rev-vdW-DF2 gives Si2H6 on Mo(321) (remark: some starts fell apart, so it may be short-lived) a shortest bond from adsorbate Si to surface Mo of 2.49 Å, a shortest bond from adsorbate H to surface Mo of 1.82 Å, a longest Si-H bond length within the adsorbate of 1.77 Å and a Si-Si bond length within the adsorbate of 2.54 Å.